Calculated properties

formula; system; theory; remark; Ni 2p3/2 binding energy (referenced to the Fermi level, calibrated to one measured line) [eV]
NiSi(010) (clean surface, Pnma indexing, b = shortest axis); "surface Ni atom (bonded to 3 Si, and to Si of the adsorbate; 0.1 Å below the adsorbate-free surface's top heavy atom) beside intact adsorbed SiH2, 0.89 nm⁻² coverage"; RPBE ΔSCF on r²SCAN+rVV10 geometries; "its lab check passed, but had no case like this; the thin slab distorts; the surface is metastable, as it has a lower form; its calibration, in a metal, may not carry over; at best metastable, as a reacted form is lower; a bond of the surface opens"; 853.02